[MACE-MPA-0 (machine-learned potential)] Al2 As5 B2 In1 (P1, no. 1), P1 chemical order, 63% hetero-pairs: bulk elastic modulus = 70 GPa
[SevenNet-l3i5 (machine-learned potential)] C3 N1 P2 Rh1 Sr3 (Pm, no. 6): bulk elastic modulus = 32 GPa